Cl on O's site in amorphous InGaZnO4, at an O site originally bonded to In at 2.06 Å, Zn at 2.16 Å, In at 2.21 Å, In at 2.24 Å, Fermi level at the conduction band minimum, against ½Cl2 and ½O2 | HISS (remark: a learned potential made the glass; not checked against measurements; one site in one model; includes a lasting rearrangement of the glass) | formation energy (charge +1): 2.22 eV